clean TiN(100) slab, surface Ti atom (bonded to 5 N, and to Al of the adsorbate; 0.1 Å below the adsorbate-free surface's top heavy atom) beside the adsorbed product of the step AlEt3 → AlEt2* + Et*, areal coverage of 0.86 per square nanometer | r2SCAN on r2SCAN+rVV10 geometries (remark: the product may have lower forms) | atoms-in-molecules (AIM) charge on Ti in the ground state: 1.60 e | Bader charge of Ti with the core hole (hole charge included): 1.21 e